First-principles data

Crystal	Space group	Case	Functional	Result
NbAu2Zn3	P4/mmm	neutral N interstitial, 24-atom cell	r2SCAN	DOS near EF (about ±0.4 eV) 0.381 states/eV per atom
SrMnP	P4/nmm	-	PBEsol	DOS near EF (about ±0.4 eV) 0.689 states/eV per atom; spin polarization near EF -28.54 %; maximum local spin moment 1.487 μ_B
BaPd2Ge	P6_3/mmc	-	r2SCAN	DOS near EF (about ±0.4 eV) 0.540 states/eV per atom
Fe2CoGe	F-43m	cadmium-for-germanium substitution, 1/8 substitution	LDA	DOS near EF (about ±0.4 eV) 0.832 states/eV per atom; spin polarization near EF -13.94 %; total spin magnetic moment of the cell 37.68 μ_B; maximum local spin moment 2.565 μ_B
NbWRuCo5	Pmm2	neutral vacant niobium site, calculated in a cell of 32 atoms	PBEsol	DOS near EF (about ±0.4 eV) 1.220 states/eV per atom
ScAg8	I4/mmm	neutral Sc interstitial, 27-atom cell	OFR2	DOS near EF (about ±0.4 eV) 0.503 states/eV per atom
Ca2Au10AlGa	P-4m2	-	LDA	DOS near EF (about ±0.4 eV) 0.353 states/eV per atom
Fe3Ge	Pm-3n	neutral iron-on-germanium antisite defect, calculated in a cell of 32 atoms	r2SCAN	DOS near EF (about ±0.4 eV) 0.511 states/eV per atom; spin polarization near EF -28.08 %; total spin magnetic moment of the cell 66.46 μ_B; maximum local spin moment 2.952 μ_B
Ti8Si2C3N3	P-3m1	zirconium-for-titanium substitution (next to 6 N), Zr doping level: 4.17%	HSE06	DOS near EF (about ±0.4 eV) 0.243 states/eV per atom
MgHfRhGa	F-43m	zinc-for-gallium substitution, 1/8 substitution	HSE06	DOS near EF (about ±0.4 eV) 0.392 states/eV per atom
FeCoHfSi2	I-4m2	-	LDA	DOS near EF (about ±0.4 eV) 0.582 states/eV per atom
ScNbC2	P6_3/mmc	lanthanum-for-scandium substitution, 1/8 substitution	optPBE-vdW	DOS near EF (about ±0.4 eV) 0.296 states/eV per atom